Calculated properties

| formula | case | method | remark | change in transition-state energy from the clean surface, with both energies relative to the gas [eV] |
|---|---|---|---|---|
| reaction Ru(CH2CHCHCH2)(PhEt)* → Ru(CH2CHCHCH2)* + PhEt* on Ru(10-15) precovered with 5.9 CO per nm² | 1.69 nm² cell, PhEt: ethylbenzene | r²SCAN+rVV10//rev-vdW-DF2 | the same calculation in rev-vdW-DF2 missed its lab check on clean surfaces' barriers; the clean surface's value is doubtful; the saddle is mainly another motion than the bond's breaking; the top lies below the separated reactants or products | 0.39 |
| the reaction Mo(CH2CHCH2)Cp(CO)2* + O* → Mo(CH2CCH2)Cp(CO)2* + OH* on Mo(321) precovered with 10.8 O per nm² | 1.67 nm² cell | RPBE//rev-vdW-DF2 | the barrier may be far too high, as the path may not begin at the reactant's lowest pose; the clean surface was searched harder than the layer; it binds differently on the clean surface; the clean surface's cell may differ in width; the clean surface's value is doubtful | 6.77 |
| the reaction Ir(CH2CHCH2)3* + O* → Ir(CH2CHCH2)2(CH2CCH2)* + OH* on Ir(111) precovered with 7.4 O per nm² | 1.61 nm² cell | RPBE//rev-vdW-DF2 | the barrier may be too low, as DFT didn't follow the whole path; it binds differently on the clean surface; the clean surface's cell may differ in width | 0.64 |
| reaction TiCpCl3* → TiCl3* + (Cp)* on Si-terminated C54-TiSi2(111) precovered with 3.3 (Cp) per nm² | slab cell with a surface area of 1.82 nm² | optB88-vdW//rev-vdW-DF2 | the same calculation in rev-vdW-DF2 missed its lab check on clean surfaces' barriers; only an estimate, as no saddle converged; the clean surface's cell may differ in width | 1.32 |
| the reaction Al(C2H5)3* → Al(C2H5)2* + C2H5* on Al-terminated θ-CuAl2(001) precovered with 6.2 I per nm² | 1.46 nm² cell | RPBE//rev-vdW-DF2 | it binds differently on the clean surface | 1.91 |
| surface Co(CO)3(NO) splitting into Co(CO)2(NO) and CO, all adsorbed, on Al/Co-terminated CoAl(110) precovered with 2.2 CH3CH(CH2)CH3 per nm² | slab cell with a surface area of 0.91 nm² | r²SCAN+rVV10//rev-vdW-DF2 | the same calculation in rev-vdW-DF2 missed its lab check on clean surfaces' barriers; the saddle is mainly another motion than the bond's breaking; the slab's lower magnetic state isn't used; the clean surface's value is doubtful; it binds differently on the clean surface | -0.22 |
| Langmuir–Hinshelwood step RhCl(CO)2* + B* → Rh(CO)2* + BCl* on the (211) surface of Rh precovered with 10.3 B per nm² | slab cell with a surface area of 1.07 nm² | rev-vdW-DF2 | this method missed its lab check on clean surfaces' barriers; the surface itself rearranges; the clean surface was searched harder than the layer | 0.93 |
| reaction Ni(dmap)2* → Ni(dmap)* + dmap* on Ni/Si-terminated NiSi(111) precovered with 2.6 H per nm² | 1.54 nm² cell, dmap: 1-dimethylamino-2-propoxide | rev-vdW-DF2 | this method missed its lab check on clean surfaces' barriers; the clean surface was searched harder than the layer | 0.80 |
| reaction SiH3N(CH3)2* → N(CH3)2* + SiH3* on Ru/Si-terminated CsCl-type RuSi(110) precovered with 12.3 O per nm² | slab cell with a surface area of 0.97 nm² | RPBE//rev-vdW-DF2 | the surface itself rearranges; counts from the reactant's rearranged layer; the top may be too high, as its layer is in a higher form than the reactant's; the search may have missed a lower arrangement of the layer; may include a further rebuilding of the surface; it binds differently on the clean surface | 2.71 |
| the reaction SiH2I2* → SiHI2* + H* on Si-terminated IrSi(011) (axes b < a < c) precovered with 8.9 Cl per nm² | 1.57 nm² cell | optB88-vdW//rev-vdW-DF2 | the same calculation in rev-vdW-DF2 missed its lab check on clean surfaces' barriers; only an estimate, as no saddle converged; it binds differently on the clean surface | 1.23 |
| *Si3H8 + *Cl → *SiH3SiH2SiH2 + *HCl on tetragonal MoSi2(112), Si-terminated, with 8.1 Cl/nm² preadsorbed | slab cell with a surface area of 1.24 nm² | r²SCAN+rVV10//rev-vdW-DF2 | the same calculation in rev-vdW-DF2 missed its lab check on clean surfaces' barriers; the layer has a lower arrangement that the search missed; the barrier may be too high, as the path starts above the reactants' lowest state; the surface itself rearranges; the layer rearranges into a higher form than its reference, and a lower one may exist; may include a further rebuilding of the surface | 1.88 |
| reaction AlH3(N(CH3)3)* → AlH2(N(CH3)3)* + H* on Al/Ni-terminated NiAl(110) precovered with 2.4 dmap per nm² | 1.64 nm² cell, dmap: 1-dimethylamino-2-propoxide | r²SCAN+rVV10//rev-vdW-DF2 | the same calculation in rev-vdW-DF2 missed its lab check on clean surfaces' barriers; the layer has a lower arrangement that the search missed; the clean surface's cell may differ in width | 0.29 |